Computed values

With LDA, we obtain for Ru7Nb5WTi [Amm2] a mean density of states in a window of roughly ±0.4 eV centred on EF of 0.944 states/eV per atom.

Calculations on hexagonal NiMg2 (at 10 GPa) with GGA-PBE yield a mean density of states in a window of roughly ±0.4 eV centred on EF of 0.457 states/eV per atom.